DFT (PBEsol) gives Al3B5N8 (space group Cm) (-1% uniaxial strain along [100]) a mean electron effective mass of 0.42 m_e. DFT (PBEsol) gives the calcium tin lead chloride CaSnPbCl$_6$ (space group P312) (+1.2% biaxial strain in the (0001) plane) a mean electron effective mass of 0.64 m_e. DFT (PBE) gives the lead tin titanium oxide PbSnTi$_2$O$_6$ (space group P4/mmm) (remark: doubtful) a mean electron effective mass of 0.69 m_e. DFT (PBE) predicts that a freestanding sheet of Mo$_2$SeS$_3$ (-0.8% uniaxial strain along a shortest lattice vector) has a mean electron effective mass of 0.55 m_e. DFT (PBEsol) predicts that CaCdC2O6 (space group R-3) (+1% biaxial strain in the (10-10) plane) has a mean electron effective mass of 0.85 m_e. DFT-LDA gives ZrHfSi$_2$O$_8$ (space group I$\bar{4}$m2) (remark: doubtful) a mean electron effective mass of 1.94 m_e. DFT-LDA gives SnSi$_7$C$_8$ (space group Cm) (remark: doubtful) a mean electron effective mass of 0.35 m_e. DFT (PBEsol) predicts that the cadmium zinc sulfide CdZn$_2$S$_3$ (space group P3m1) (+1.6% biaxial strain in the (0001) plane, other dimensions held) has a mean electron effective mass of 0.14 m_e. DFT-LDA gives ZnMgSi$_2$N$_4$ (space group Pc) (at 20 GPa) a mean electron effective mass of 0.40 m_e. DFT (PBEsol) gives TiGeSi$_2$N$_4$O$_2$ (space group P1) (+2% uniaxial strain along [010]) (remark: doubtful) a mean electron effective mass of 1.43 m_e. DFT-LDA gives InB$_7$N$_8$ (space group Cmm2) a mean electron effective mass of 0.72 m_e. DFT-LDA gives Mo4SSeTe6 (space group Pm) a mean electron effective mass of 0.82 m_e. r2SCAN meta-GGA predicts that TlF (space group Fm-3m) has a mean electron effective mass of 0.27 m_e. DFT-LDA gives trigonal selenium (space group P3$_1$21) a mean electron effective mass of 0.18 m_e. GFN1-xTB (tight binding) predicts that MoWSSe$_3$ (space group P3m1) has a mean electron effective mass of 1.25 m_e. DFT (PBEsol) predicts that a freestanding sheet of stannous oxide (remark: doubtful: it relaxed to a cell whose proportions differ from the given one's by over 8%) has a mean electron effective mass of 0.43 m_e.